First-principles data

Mo(110) slab with a p(2×1) array of O adatoms in threefold-coordinated hollows (½ monolayer), surface Mo atom (bonded to 10 Mo, and to F of the adsorbate; 1.1 Å below the adsorbate-free surface's top heavy atom) beside reacted MoF6 (split into F4Mo (on Mo and O) and 2 × F (on Mo)), θ = 0.89 nm⁻² / r2SCAN on r2SCAN+rVV10 geometries (remark: other products may be lower) / Bader charge of Mo (ground state): 0.39 e / Bader charge of Mo (with the core hole, counting its charge): -0.04 e